Computed values

Q: What does r2SCAN molecular dynamics give for the recoil ejection of O from the surface of fluorinated α-Al2O3(0001), with 15.3 bridging F per nm² (kick along the outward normal to the O atom, which has 4 O-Al bonds to the surface and lies 2.07 Å below the highest atom, 1.37 nm² cell at 0 K, one trajectory after a recoil of 23.24 eV)?
A: The instantaneous restoring force experienced by O at time 58.33 fs is 0.06 eV/Å, the instantaneous restoring force experienced by O at time 73.47 fs is 0.12 eV/Å, the instantaneous restoring force experienced by O at time 91.91 fs is 0.05 eV/Å and the instantaneous restoring force experienced by O at time 106.66 fs is 0.08 eV/Å.